Calculated properties

PBE0-D3(BJ)//ωB97X-D3(BJ) gives the gas-phase protolysis AlH(CH3)2 + CH3OH → Al(CH3O)(CH3)2 + H2 an enthalpy of reaction at 298 K of -125.6 kJ mol⁻¹.
binary-encounter-Bethe (BEB) theory on Hartree-Fock orbitals with an ωB97M-V threshold predicts that gaseous SnH3(SiH3) (name: trihydrido(silyl)tin) (remark: not checked against measurements) has a maximum of the total ionization cross section σ_ion(E) for electron collisions of 9.73 Å² and an electron energy E_max at peak ionization cross section of 56 eV.
HSE06 on r2SCAN geometries predicts that an O atom (bonded to 1 Ga and 3 Zn; 3.13 Å from the defect) at interstitial H (charge -1; as a hydroxyl; nearest metals Ga at 2.4 Å, Zn at 2.5 Å, Zn at 2.5 Å, In at 2.5 Å and Zn at 2.6 Å) in In-Ga-Zn oxide (amorphous, 2:1:3 metal atomic ratio) (remark: such values missed their lab check; a learned potential made the glass; it may ionize in a larger cell; metals trap two of the electrons, and in HSE06 such forms are almost never as stable as charge +1; includes a lasting rearrangement of the glass) has a C_Q (e²qQ/h) of ¹⁷O of -1.96 MHz.
RPBE on r2SCAN+rVV10 geometries gives one Re atom on free-standing monolayer 1H-MoSe2 with one Mo vacancy (remark: the same calculation in r2SCAN+rVV10 missed its lab check; a second code binds it more weakly) a depth of the deepest binding site below the free-atom energy (positive if bound) of 10.87 eV.